First-principles data

film of HfNi2Ga on In2AsP (110) | r²SCAN with HSE06 band edges (remark: this method failed its lab check) | n-type Schottky barrier height -0.17 eV | p-type Schottky barrier height 0.92 eV
stack of two TiVSe4 monolayers | r²SCAN+rVV10 (remark: this method failed a lab check: work of separation) | work of separation W_sep 0.346 J/m^2
monolayer α-In2Se3 (tetrahedral In down) on In(001) | r²SCAN+rVV10 with HSE06 band edges (remark: this method failed a lab check: a barrier's change between two contacts, against spectra) | n-type Schottky barrier height 0.129 eV | p-type Schottky barrier height 1.409 eV
junction between InxGa1−xAs (x = 0.3125) and Al0.375Ga0.625As0.9375P0.0625 on a (001) GaAs substrate | HSE06 with spin–orbit coupling | conduction band offset (Al0.375Ga0.625As0.9375P0.0625 relative to In0.3125Ga0.6875As) 0.613 eV | valence band offset (In0.3125Ga0.6875As relative to Al0.375Ga0.625As0.9375P0.0625) 0.367 eV | calculated band gap Eg of In0.3125Ga0.6875As 0.878 eV | calculated band gap Eg of Al0.375Ga0.625As0.9375P0.0625 1.858 eV
GaSb (110)/Ba2SnO4 (001) interface | r²SCAN+rVV10 | W_sep 0.34 J/m^2 | minimum distance across the interface d_min 2.12 Å | interface dipole potential step ΔV 2.48 eV
film of NiSi on AlN (10-10) | r²SCAN | areal energy density of the interface 1.69 J/m^2
ferroelectric orthorhombic HfO2 (110)/Cu2GeS3 (010) interface | r²SCAN+rVV10 | W_sep 1.41 J/m^2 | minimum distance across the interface d_min 1.84 Å | interface dipole potential step ΔV -1.74 eV
junction between Ba0.5Sr0.5Hf0.25Ge0.75O3 and KxAg1−xTaO3 (x = 0.5) on a (001) GdScO3 substrate | a dielectric-dependent hybrid with spin–orbit coupling | valence band offset (Ba0.5Sr0.5Hf0.25Ge0.75O3 relative to K0.5Ag0.5TaO3) -0.003 eV | calculated band gap Eg of Ba0.5Sr0.5Hf0.25Ge0.75O3 3.992 eV | calculated band gap Eg of K0.5Ag0.5TaO3 3.583 eV
CoAsS (010)/MgAl2O4 (100) heterostructure | r²SCAN+rVV10 with HSE06 band edges | valence band offset (CoAsS relative to MgAl2O4) 3.01 eV | conduction band offset (CoAsS relative to MgAl2O4) -2.48 eV
Re (0001) on a MgAl2O4 (001) substrate | r²SCAN+rVV10 | vertical distance across the interface 2.55 Å
film of ScB2 on 3C-SiC (001) | r²SCAN with HSE06 band edges (remark: this method failed its lab check) | n-type Schottky barrier height 0.53 eV | p-type Schottky barrier height 1.70 eV
monolayer α-In2Se3 (octahedral In down) on Ir(111) | r²SCAN+rVV10 with HSE06 band edges (remark: the sheet didn't stay whole; this method failed a lab check: a barrier's change between two contacts, against spectra) | n-type Schottky barrier height -0.279 eV | p-type Schottky barrier height 1.817 eV
Ir2P on AlGaN2(0001) | r²SCAN with HSE06 band edges (remark: this method failed its lab check) | n-type Schottky barrier height 1.77 eV | p-type Schottky barrier height 2.41 eV
YTaO4 (001)/Bi2O3 (010) interface | r²SCAN+rVV10 | W_sep 0.67 J/m^2 | minimum distance across the interface d_min 2.07 Å | interface dipole potential step ΔV 1.65 eV
film of Co2Si on 6H-SiC (000-1) | r²SCAN with HSE06 band edges (remark: this method failed its lab check) | n-type Schottky barrier height 1.26 eV | p-type Schottky barrier height 1.65 eV
P63/mcm Hf5Ge3(0001) on P6/mmm YSi2(11-20) | r²SCAN+rVV10 | W_sep 2.94 J/m^2 | minimum distance across the interface d_min 2.60 Å | interfacial contact potential -0.53 eV